First-principles data

ScTiNi4Al2 in P4/mmm, #123 by PBEsol -> compression modulus 160 GPa